formula; space group; functional; CIELAB lightness L*; colour parameter a*; colour coordinate b*; C* value in CIELAB color space
Sr3Cu2In3; C2/m; DFT (r2SCAN); 82; -2; 5; 6
Pd₆InO₈; Fm3̄m; DFT (r2SCAN); 64; -1; 3; 3
Li₄EuN₂; I4₁/amd; DFT (r2SCAN); 50; 5; -7; 9
CaMgAu₂Ga₂; P3̄m1; DFT (r2SCAN); 81; 8; 12; 14
Tl₄CaCdO₈; R3m; DFT (r2SCAN); 51; 0.00; 4; 4
Ti2WSn; P4/mmm; DFT (r2SCAN); 79; 1; 1; 1
Mg₅Au₆; Immm; DFT (r2SCAN); 93; 0.00; 0.00; 0.00
Hf₃Zr₃AlSb₂; P6̄2m; DFT (r2SCAN); 77; 5; 9; 10